First-principles data

MACE-MPA-0 (machine-learned potential) gives Pt3Se2Te4 [C2/m] (C2/m order with 44% unlike pairs) (remark: doubtful: it includes the strain energy of another functional's geometry) a formation energy per atom of -0.40 eV atom⁻¹.

LDA gives ordered BiSbSe$_{1.5}$Te$_{1.5}$ [#8] (at 4.5 GPa) (remark: doubtful: the gap is so narrow that the bands may be crossed or inverted) a theoretical E$_g$^dir of 0.061 eV.

GGA-PBEsol gives FeNi$_3$B$_2$ [#42] (+3% uniaxial strain along [010]) (remark: not the ground state) a V/N of 8.7 A^3/atom.

revPBE+D3(BJ) gives InAlO$_3$ [#155] (+0.5% biaxial strain in the (0001) plane) a theoretical band gap of 2.31 eV.